DFT results

According to r²SCAN+D4, a H$_\text{i}^{×}$ center in anti-PbCl2-type dirubidium sulfide (24-atom cell) has a computed largest energy gap near the Fermi level of 2.492 eV and a computed ε(lowest unoccupied) − ε(highest occupied) of 0.000 eV.
According to LDA, the (110) surface of AlRhCo2 (Pmmm) (4.2 Å film) has a DOS near E$_{F}$ (about ±0.2 eV) of 1.065 states/eV per atom, a spin polarization near the Fermi level of -53.25 % and a highest spin moment of any atom of 1.495 μ_B.
According to MACE-MPA-0 (machine-learned potential), a V$_\text{Te}^{×}$ center (next to 3 Ge and 3 Sb) in a sheet of Ge1 Sb2 Se1 Te3 (28-atom cell, from the pure elements) has an energy of formation of 1.32 eV.
At the r²SCAN+rVV10 level, Fe2 Hf1 O6 Zn1 (R3, rhombohedral) shows a highest spin moment of any atom of 3.796 μ_B.
At the PBE+D3(BJ) level, a sheet of HfZr2TaS8 (P2) (1 layer) shows a workfunction of 5.27 eV.
At the PBEsol level, Na3 Rb1 (Fm$\bar{3}$m, cubic) shows a DOS near E$_{F}$ (about ±0.4 eV) of 0.584 states/eV per atom, a direction-averaged Drude plasma frequency of 4.071 eV and an orientationally averaged ρλ figure of merit of 21.80 10⁻¹⁶ Ω m².
According to r²SCAN+SOC, a V$_\text{Sn}^{×}$ center (site 5 of 5) in Na1 Sn2 (C2/m, monoclinic) (24-atom cell) has a DOS near E$_{F}$ (about ±0.4 eV) of 0.232 states/eV per atom.
According to WC, Ca1 Sr3 (Pm$\bar{3}$m, cubic) has a DOS near E$_{F}$ (about ±0.4 eV) of 1.278 states/eV per atom.